Computed values

We ran SevenNet-l3i5 (machine-learned potential) on CuRh8 (space group I4/mmm, #139) and found that its Hill shear modulus is 95.84 GPa, its aggregate Young's modulus Y (VRH) is 254.2 GPa, its second-order elastic constant C11 is 404.0 GPa, its second-order elastic constant C12 is 119.2 GPa, its second-order elastic constant C13 is 207.7 GPa and its second-order elastic constant C33 is 313.6 GPa. We ran PET-OMat-S (machine-learned potential) on Hg5Be3S7Se (space group P3m1, #156) and found that its Hill shear modulus is 16.92 GPa, its aggregate Young's modulus Y (VRH) is 46.06 GPa, its second-order elastic constant C11 is 64.31 GPa, its second-order elastic constant C12 is 42.42 GPa, its second-order elastic constant C13 is 43.36 GPa and its second-order elastic constant C33 is 135.7 GPa.